Task: estimate the r2SCAN meta-GGA result for CdTe in F-43m (in shear on (110) along [1-10], other stresses relaxed).
Answer: shear stress based on instantaneous area at a shear strain γ of 21% 1.47 GPa, shear stress based on instantaneous area at a shear strain γ of 24.5% 1.63 GPa, shear stress based on instantaneous area at a shear strain γ of 28% 1.78 GPa, shear stress based on instantaneous area at a shear strain γ of 31.5% 1.91 GPa, shear stress based on instantaneous area at a shear strain γ of 35% 2.06 GPa and shear stress based on instantaneous area at a shear strain γ of 38.5% 2.24 GPa

Q: What does r²SCAN+rVV10 give for a loss peak (mostly the symmetric C-H stretch of CH3 bonded to Al; the higher in wavenumber of 2 such) in the infrared difference spectrum (after less before, reacting groups only, field normal to the surface, 20 cm-1 line width) of the step AlMe2* → AlMe* + Me* (earlier: AlMe3 monomer dissociates at its bond to Me) on a-InGaZnO₄, bare surface (A_cell = 1.2 nm²) (remark: such values missed their lab check in r2SCAN+rVV10; one small patch, and a learned potential made the glass; the product may have lower forms)?
A: The band position (harmonic approximation) is 2990 1/cm.

Task: estimate the r²SCAN-D4//ωB97X-D3(BJ) result for the gas-phase ligand-exchange reaction NiCl₂ + AlI₃ → NiClI + AlClI₂ (remark: not checked against measurements).
Answer: ΔH_rxn at 298 K -34.1 kJ mol⁻¹

Task: estimate the ωB97M-V//ωB97X-D3(BJ) result for gaseous Co(MeCp)(C4H6) (name: (butadiene)(methylcyclopentadienyl)cobalt) (remark: not checked against measurements; the double hybrid and the other functionals disagree; a ground state's spin is unsure).
Answer: adiabatic electron affinity EA_ad (anion undergoes rearrangement) 0.21 eV